Simulation summary

formula	space group	system	theory	remark	result
CsScTe$_2$	R$\bar{3}$m	-	r2SCAN	-	electron effective mass 0.58 electron masses
ZnHg$_4$Se$_2$Te$_3$	I$\bar{4}$m2	-	r2SCAN+rVV10	-	formation energy -0.24 eV per atom
TiIrCoGe	I-4m2	-1% uniaxial strain along [001]	r2SCAN	-	calculated band gap 0.00 eV
NaLi2SbBr6	R-3	on the lattice of NaLi2AsBr6	r2SCAN+D3(BJ)-ATM	without LO-TO splitting	highest zone-center phonon 291 cm⁻¹